Formula & System & Theory & Remark & Solution energy (taking up bixbyite Sc2O3 and giving off monoclinic HfO2) [eV per Sc] & Change on doping in the vacuum-level step (face with the higher vacuum level before doping minus face with the lower vacuum level before doping) [eV] \\
\hline
isolated slab with 6 metal-atom layers built from bulk P21/c Hf$_{0.5}$Zr$_{0.5}$O$_2$ in the (001) orientation & Hf and Zr in alternate planes, 2×1 cell, bare, doped with 2 Sc for Hf and 1 O vacancy per 53 Å² cell, dopants in the outermost cation layer at the face with the lower vacuum level before doping & PBEsol on r2SCAN+rVV10 geometries & not checked against measurements & -0.211 & 0.25 \\